- Zr2SnPtSe8 (P3m1), substitutional As impurity at the Se site (As_Se) (site 3 of 8), 1 in every 32 substituted: DFT-r2SCAN (remark: doubtful: it includes the strain energy of another functional's geometry) substitutional energy 2.14 eV
- SnGe2Si5 (I-42m): DFT-HSE06 mean atomic volume 22.3 Å3/atom
- Hf2Au3 (P4/nmm), (100) surface, 3.5 Å slab: DFT-r2SCAN workfunction 4.11 eV
- Ta4CdRh11 (P4/mmm), middle pair: WC electronic density of states near the Fermi level (within about 0.4 eV) 0.606 states/eV per atom
- Hf2Pt3 (I4/mmm): DFT-HSE06 electronic density of states near the Fermi level (within about 0.2 eV) 0.355 states/eV per atom
- YPd7Si2 (I4/mmm), (100) surface, 6.0 Å slab: DFT-HSE06 workfunction 4.38 eV
- VPt4 (I4/m), (101) surface, 9.8 Å slab: WC workfunction 5.07 eV
- FePd8 (I4/mmm), neutral Pd monovacancy (V_Pd) (next to 1 Fe and 11 Pd), cell size N_atoms = 27: DFT-r2SCAN (remark: doubtful) total spin magnetic moment of the cell 17.05 μB
- ordered In0.875Ga0.125Se0.75S0.25 (P1), neutral Se monovacancy (V_Se) (site 3 of 6), pure-element reservoirs, 32-atom supercell: DFT (LDA) (remark: doubtful: it includes the strain energy of another functional's geometry) energy of formation 2.34 eV
- CsTl2NbTe3Se (Cm): DFT (LDA) (remark: doubtful: it includes the strain energy of another functional's geometry) excess enthalpy over a mechanical mixture of I-42m CsTl2NbTe4 and I-42m CsTl2NbSe4 -3.735 meV/atom
- YIrSn (Pnma), (001) surface, 4.0 Å slab: DFT-PBEsol surface energy γ 1.26 J m-2
- KTlCl2 (Fm-3m): PET-OMat-S (machine-learned potential) K0 21 GPa
- YScAs2O8 (I-4m2), neutral As monovacancy (V_As) (site 1 of 2), cell size N_atoms = 36: DD-RSH-CAM (remark: doubtful) calculated maximum gap around the Fermi energy 2.913 eV
- NiAu3As8 (R-3), neutral As monovacancy (V_As) (next to 1 As, 2 Au and 1 Ni), cell size N_atoms = 24: DFT-r2SCAN electronic density of states near the Fermi level (within about 0.4 eV) 0.409 states/eV per atom
- Rb2Te5 (C2/m), (001) surface, 10.2 Å slab: DFT-PBEsol IP 3.36 eV
- NbWCN (Cm), neutral N monovacancy (V_N) (next to 1 Nb and 5 W), cell size N_atoms = 24: DFT-r2SCAN electronic density of states near the Fermi level (within about 0.4 eV) 0.305 states/eV per atom
- Pd3MnS4 (P4_2/m): DFT-HSE06 largest local spin magnetic moment μ_spin 4.443 μB
- Heusler NbRu2Al, substitutional vanadium impurity at the Nb site, 1 in every 8 substituted: DFT-PBEsol electronic density of states near the Fermi level (within about 0.4 eV) 0.156 states/eV per atom
- Cu2GeSTeSe (P1): rMS-RPBEl (remark: doubtful: it includes the strain energy of another functional's geometry) excess enthalpy over a mechanical mixture of Imm2 Cu2GeSSe2 and Imm2 Cu2GeSTe2 8.688 meV/atom
- Sc2Cu2In (P4/mbm), (100) surface, 14.3 Å slab: r2SCAN+SOC (remark: doubtful: it includes the strain energy of another functional's geometry) surface energy γ 1.58 J m-2
- TiZn6 (R-3m), neutral Zn monovacancy (V_Zn) (next to 1 Ti and 10 Zn), cell size N_atoms = 28: DFT-PBEsol electronic density of states near the Fermi level (within about 0.4 eV) 0.436 states/eV per atom
- Na2RaAs2 (I4/mmm), Sn substituting for As, 1 in 18: TM calculated gap between the highest occupied and lowest unoccupied levels 0.000 eV
- In5AlAs3Sb3 (Pm), neutral In-on-As antisite (site 1 of 3), 24-atom cell, from the pure elements: DFT-HSE06 (remark: doubtful: it includes the strain energy of another functional's geometry) energy of formation 2.04 eV
- LaYSbBi (R3m): DFT (LDA) (remark: doubtful: it includes the strain energy of another functional's geometry) ΔHf -1.12 eV/atom